DFT results

| crystal | system | theory | remark | result |
|---|---|---|---|---|
| antiparallel bilayer of CdI2-type PbBr2 in AbC CbA stacking | stacking sequence read from the bottom up, capital letters denote anions | DFT-LDA | not checked against measurements | total energy minus that of the AbC AcB-stacked structure 70.40 meV per unit cell; vertical distance between the nearest atomic planes of adjacent layers 3.651 Å |
| antiparallel bilayer of CdI2-type ZnBr2 in AbC CbA stacking | stacking sequence read from the bottom up, capital letters denote anions | HSE06-D3(BJ) on r2SCAN+rVV10 geometries | not checked against measurements; sensitive to the layer spacing, which this method didn't relax | total energy minus that of the AbC AcB-stacked structure 66.11 meV per unit cell |
| an antiparallel bilayer of MgBr2 on ZrSe2 in AbC CbA stacking | sites lettered from the bottom, anions in capitals, strained to a common lattice | HSE06-D3(BJ) on r2SCAN+rVV10 geometries | not checked against measurements; sensitive to the layer spacing, which this method didn't relax | total energy minus that of the AbC AcB-stacked structure 92.74 meV per unit cell |
| AbC BaC-stacked antiparallel heterobilayer of MgBr<sub>2</sub> on SnSe<sub>2</sub> | stacking sequence read from the bottom up, capital letters denote anions, lattice-matched by strain | HSE06-D3(BJ) on r2SCAN+rVV10 geometries | not checked against measurements; sensitive to the layer spacing, which this method didn't relax | total energy minus that of the AbC AcB-stacked structure 0.91 meV per unit cell |
| a bilayer of HfSSe (S-Hf-Se from the bottom) in AbC BaC stacking | sites lettered from the bottom, anions in capitals | r2SCAN+rVV10 | not checked against measurements | total energy minus that of the AbC AcB-stacked structure -2.88 meV per unit cell; potential step (top vacuum minus bottom vacuum) -132.2 mV; bottom-to-top interlayer electron transfer Δn 0.80 ×10¹² cm⁻² |
| bilayer of BiTeCl (Te-Bi-Cl from the bottom) with its upper layer shifted 5/12 of the cell's long diagonal from AbC CbA stacking | sites lettered from the bottom, anions in capitals, AbC AcB is at 1/3 | r2SCAN+rVV10 | not checked against measurements | total energy minus that of the AbC AcB-stacked structure 10.30 meV per unit cell; vertical distance between the nearest atomic planes of adjacent layers 3.171 Å; potential step (top vacuum minus bottom vacuum) -1926.6 mV |
| antiparallel bilayer of CdI2-type ZnCl2 on PtS2 with its upper layer shifted 7/12 of the cell's long diagonal from AbC CbA stacking | site labels read bottom to top with capitals for anions, layers strained to one common lattice, AbC AcB stacking at 1/3 | r2SCAN+rVV10 | not checked against measurements | total energy minus that of the AbC AcB-stacked structure 6.12 meV per unit cell; vertical distance between the nearest atomic planes of adjacent layers 3.170 Å; potential step (top vacuum minus bottom vacuum) 124.7 mV |
| SnSSe-over-SnSe<sub>2</sub> heterostructure (Se-Sn-S upward) with a top-layer displacement of 5/12 along the long cell diagonal relative to AbC CbA stacking | site labels read bottom to top with capitals for anions, layers strained to one common lattice, AbC AcB stacking at 1/3 | r2SCAN+rVV10 | not checked against measurements | total energy minus that of the AbC AcB-stacked structure 11.07 meV per unit cell; vertical distance between the nearest atomic planes of adjacent layers 3.205 Å; potential step (top vacuum minus bottom vacuum) -292.5 mV |
| an antiparallel bilayer of CaI2 midway between AbC AcB and AbC BaC stacking | sites lettered from the bottom, anions in capitals | rev-vdW-DF2 | not checked against measurements; sensitive to the choice of valence shells | total energy minus that of the AbC AcB-stacked structure 16.66 meV per unit cell; vertical distance between the nearest atomic planes of adjacent layers 3.576 Å |
| monolayer ZrSSe on monolayer SnS<sub>2</sub>, S-Zr-Se from the bottom, in the stacking halfway between AbC AcB and AbC BaC | stacking sequence read from the bottom up, capital letters denote anions, lattice-matched by strain | r2SCAN+rVV10 | not checked against measurements | total energy minus that of the AbC AcB-stacked structure 7.55 meV per unit cell; vertical distance between the nearest atomic planes of adjacent layers 3.160 Å; potential step (top vacuum minus bottom vacuum) -55.5 mV |
| an antiparallel bilayer of CdI2-type CaBr2 midway between AbC AcB and AbC BaC stacking | sites lettered from the bottom, anions in capitals | rev-vdW-DF2 | not checked against measurements; sensitive to the choice of valence shells | total energy minus that of the AbC AcB-stacked structure 14.38 meV per unit cell; vertical distance between the nearest atomic planes of adjacent layers 3.290 Å |